Computed values

3C-GaP, O<sub>P</sub>-V<sub>P</sub> pair
functional: DFT-HSE06
remark: O_P–v_P(-2) can rearrange into a lower defect; O_P–v_P can rearrange into a lower defect; v_P(-3) can rearrange into a lower defect; v_P can rearrange into a lower defect; a lower state of v_P(-3) may be missing
binding energy of the complex (n-type limit, E<sub>F</sub> = E<sub>c</sub>, positive if bound): 0.34 eV

lapieite (CuNiSbS<sub>3</sub>), V<sub>S</sub>, Wyckoff position 4a (0.21, 0.13, 0.91)
functional: r²SCAN with HSE06 band edges
remark: further charges may be stable
ZPL position for electron capture by a center of charge +1: 0.99 eV
Franck–Condon shift for electron capture at charge +1: 0.54 eV
average phonon energy for electron capture in charge state +1: 7 meV
HR factor S, lower limit (e⁻ capture, charge state +1): 75.2
classical electron capture barrier for charge state +1: 0.09 eV
luminescence band maximum for radiative capture of an electron by the defect with charge +1: 0.44 eV